Calculated properties

When a neutral O vacancy (next to 1 Mg, 1 Si and 2 Zn) in Zn$_{3}$MgSi$_{2}$O$_{8}$ [Imm2] (calculated in a cell of 28 atoms) is calculated with r2SCAN+D4, the calculated max. energy gap near E$_{F}$ is 1.658 eV and the calculated gap between the highest occupied and lowest unoccupied levels is 1.658 eV.
We ran DFT-LDA on a Mg$_{3}$Se$_{2}$Te(010) slab [Cc] (t$_{film}$ = 13.0 Å) and found that its ionization potential (IP) is 6.10 eV.
We ran MACE-MPA-0+D3(BJ) (machine-learned potential) on a neutral Zr vacancy (next to 6 S) in Zr$_{2}$Hf$_{3}$S$_{6}$Se$_{4}$ [P3m1] (supercell size: 45 atoms, reference: pure elements) and found that its ΔE$_{f}$ is 6.64 eV.
When Pt$_{7}$PdCo [Fmm2] is calculated with PBEsol+DMFT, the calculated band gap is 0.00 eV.
We ran r2SCAN meta-GGA on a slab cut parallel to the (001) plane of AgPd$_{6}$Fe$_{2}$ (~8 Å thick, indexed on the ordered crystal's axes, outermost Fe replaced by Mn) and found that its E$_{vac}$ − E$_{F}$ is 3.98 eV.
When a C-for-N substitution (site 2 of 4) in AlSc$_{6}$N$_{7}$ [I4/mmm] (14.3% C doping) is calculated with r2SCAN meta-GGA, the unit cell dimension a is 3.172 Å, the lattice constant c is 31.20 Å and the ΔV/V (per-atom volumes) is 1.880 %.
When V$_{2}$Co$_{4}$SiGe$_{3}$ [Amm2] is calculated with r2SCAN meta-GGA, the net magnetization is 0.59 μ_B/atom.
When neutral antisite Pb on the Ca sublattice in PbCaSr$_{2}$Se$_{4}$ [P2/m] (supercell size: 32 atoms, reference: pure elements) is calculated with HSE06 hybrid DFT (remark: doubtful: it includes the strain energy of another functional's geometry), the ΔE$_{f}$ is 3.22 eV.
We ran LDA+U on CuBaO$_{4}$ [P$\bar{1}$] (remark: doubtful) and found that its orientationally averaged effective hole mass (harmonic average) is 2.395 m₀.
When Nb substituting for Ta in YTaGe [I4/mmm] (1 in 10) is calculated with HSE06 hybrid DFT, the N(E) within ~0.4 eV of E$_{F}$ is 0.675 states/eV per atom.
We ran HSEsol on Al$_{2}$ScSi [I$\bar{4}$m2] and found that its N(E) within ~0.4 eV of E$_{F}$ is 0.301 states/eV per atom.
We ran r2SCAN meta-GGA on a neutral Al vacancy in Al$_{2}$MoW$_{5}$ [P$\bar{4}$m2] (calculated in a cell of 32 atoms) and found that its mean radial shift ⟨Δr⟩ of the defect's first neighbours (negative if inward) is -0.046 Å and its greatest distance moved by any host atom is 0.051 Å.
We ran HSE06 hybrid DFT on a neutral Ru vacancy (next to 3 Mo, 5 Ru and 4 W) in Ru$_{7}$Mo$_{3}$W$_{3}$ [R3m] (supercell size: 52 atoms, reference: pure elements) (remark: doubtful: it includes the strain energy of another functional's geometry) and found that its ΔE$_{f}$ is 0.86 eV.
We ran r2SCAN+rVV10 on Sb substituting for Ir in CaIrO3 [P6322] (1 in 6) and found that its N(E) within ~0.4 eV of E$_{F}$ is 0.381 states/eV per atom.
We ran evGW0@r2SCAN on Zn$_{3}$S$_{2}$Te [Imm2] and found that its calculated max. energy gap near E$_{F}$ is 2.414 eV and its calculated gap between the highest occupied and lowest unoccupied levels is 2.414 eV.
We ran vdW-DF-cx on a freestanding sheet of Mo$_{4}$S$_{5}$Se$_{2}$Te [Pm] (3L) (remark: doubtful) and found that its ionization potential (IP) is 4.42 eV.